## amorphous In-Ga oxide (In:Ga = 1:5), O atom (bonded to 1 In and 2 Ga; 3.59 Å from the defect) at an O vacancy with one H 2.8 Å away (charge -1; as H on metal; the missing O was bonded to 3 Ga; the metals nearest to the vacant site are Ga at 1.5 Å, Ga at 1.7 Å, Ga at 2.2 Å, Ga at 3.2 Å and Ga at 3.3 Å)
LAK on r2SCAN geometries results
remark: such values missed their lab check; a learned potential made the glass; metals trap two of the electrons, and in HSE06 such forms are almost never as stable as charge +1
oxygen-17 quadrupolar coupling C_Q: 4.11 MHz

## the product complex of the gas-phase ligand exchange BHCl2 + AlH3 → BH2Cl + AlH2Cl, singlet
PBE0-D3(BJ)//ωB97X-D3(BJ) results
remark: not checked against measurements
H − H(separated reactants) at 298 K: -217.5 kJ/mol

## Q³ α-cristobalite SiO2(101) surface (4.9 SiOH nm⁻²), band of the bend of OH bonded to Hf and Si (mixed with the Si-O stretch of OH bonded to Si; bend of OH bonded to Si; 2 modes per cell) at the reacting site before the step Hf-O-H* + Zr(NMe2)4 → Hf-O-Zr(NMe2)3* + HNMe2 (earlier: HfCl4 binds at O-H and loses Cl as HCl, then H2O replaces the grafted group's Cl with OH, releasing HCl (three times)), 1.6 nm² cell
rev-vdW-DF2 results
remark: such values missed their lab check in r2SCAN+rVV10
intensity-weighted mean harmonic frequency: 981 cm⁻¹

## hexagonal BN, point defect B(N), at the measured lattice, charge -1, spin 1/2, about C3v symmetry, nucleus: B with 2 N at 1.46 Å and 1 B at 1.57 Å, 1.57 Å from the atom with the most spin, mean of 3 alike
HSE results
¹¹B quadrupolar coupling constant C_Q: 4.42 MHz
electric field gradient asymmetry parameter: 0.63
local spin population from Voronoi analysis: 0.097 electrons
atomic s spin population ρ_s (PAW sphere): -0.001 electrons
site-projected net spin of p character (PAW sphere): 0.035 electrons

## InP, P(In)-P(In) associate, charge +1, spin 1/2, about C1 symmetry, nucleus: In with 4 P at 2.54 to 2.61 Å, 6.35 Å from the atom with the most spin
HSE results
remark: this charge is never the stable one; the isotropic part lacks core polarization
principal ¹¹⁵In hyperfine coupling constant of smallest magnitude: 101 MHz
intermediate-magnitude principal value of the ¹¹⁵In hyperfine tensor: 102 MHz
largest-magnitude principal component of the indium-115 hyperfine interaction: 118 MHz

## cluster of 3 Fe atoms on Ta(110), lowest form found, unreacted with the surface
r2SCAN+rVV10 results
remark: this method missed its lab check
energy gain per atom on clustering of isolated adatoms (positive if clustering is favorable): 0.17 eV
reaction energy for cluster(N) → cluster(N−1) + isolated adatom, all adsorbed: 0.34 eV
excess energy per atom relative to the bulk metal: 0.36 eV
E_b = (E_slab + n E_atom − E_cluster/slab)/n: 4.53 eV

## monoclinic HfO2 in P21/c, Al on Hf's site next to Ta on Hf's site, charge +1, spin 1/2, about C1 symmetry, nucleus: O with 3 Hf at 2.03 to 2.16 Å, 2.76 Å from the atom with the most spin
r2SCAN on HSE06 geometries results
remark: a lower, rearranged state exists
e²qQ/h for ¹⁷O: 1.19 MHz
local spin population from Voronoi analysis: 0.054 electrons

## amorphous ternary oxide containing indium and gallium in a mole ratio of 1 to 2, O atom (bonded to 1 In and 2 Ga; 2.88 Å from the defect) at interstitial H (charge -1; as H on metal; nearest metals Ga at 1.7 Å, In at 2.1 Å, Ga at 2.5 Å, Ga at 3.1 Å and Ga at 3.4 Å)
LAK on r2SCAN geometries results
remark: such values missed their lab check; a learned potential made the glass; usually not the lowest form at this charge
oxygen-17 quadrupolar coupling C_Q: 5.15 MHz